Task: estimate the DFT-r2SCAN result for Ta at the Σ11 (113)[11̄0] symmetric tilt grain boundary of fcc Rh (substituting for Rh 1.3 Å from the boundary plane, one solute atom per 0.84 nm²) (remark: this method missed its lab check).
Answer: energy change on moving the solute from a substitutional site in bulk Rh to the segregation site -0.02 eV